r2SCAN with HSE06 band edges predicts that Na_i in Al7BN8 [Cm] (an ordered alloy) (remark: a lower state may be missing; the carriers may be the host's own) has a zero-phonon line for hole capture in charge state 0 of 4.24 eV, a relaxation energy for hole capture in charge state 0 of 1.85 eV and an emission bandwidth at 300 K for hole capture by a center of charge 0 of 0.91 eV.
r2SCAN with HSE06 band edges gives As_Al in zinc-blende AlP a ZPL energy for electron capture by the +2 charge state of 1.40 eV, a lattice relaxation energy for electron capture by the +2 charge state of 0.27 eV, an average vibrational quantum for electron capture by a centre of charge +2 of 43 meV, a lower bound on the HR factor for electron capture at charge +2 of 6.3, a classical barrier for electron capture by multiphonon emission at a center of charge +2 of 1.20 eV and a FWHM at 300 K of the luminescence from electron capture by a centre of charge +2 of 0.31 eV.
DD-RSH-CAM predicts that Ru_Al in InAl7N8 [Cm] (an ordered alloy, on the 4b site with 4 N neighbours at a mean 1.90 Å) has a zero-phonon line for hole capture in charge state 0 of 2.83 eV, a relaxation energy for hole capture in charge state 0 of 0.78 eV, an average phonon energy ⟨ħω⟩ for hole trapping at a defect of charge 0 of 78 meV, a lower limit on the Huang–Rhys factor for hole capture by a center of charge 0 of 9.9, a classical barrier ΔEb for non-radiative hole capture in the 0 charge state of 1.35 eV and an emission maximum assuming radiative hole capture by a center of charge 0 of 2.05 eV.
DD-RSH-CAM predicts that Cu_i in HfZrO4 [P21] (an ordered alloy) (remark: a lower state may be missing; the carriers may be the host's own; this method missed its lab check on levels) has a zero-phonon line for hole capture in charge state +1 of 3.54 eV, a relaxation energy for hole capture in charge state +1 of 1.40 eV, an average phonon energy ⟨ħω⟩ for hole trapping at a defect of charge +1 of 63 meV, a lower limit on the Huang–Rhys factor for hole capture by a center of charge +1 of 22.3, a classical barrier ΔEb for non-radiative hole capture in the +1 charge state of 0.82 eV and an emission maximum assuming radiative hole capture by a center of charge +1 of 2.14 eV.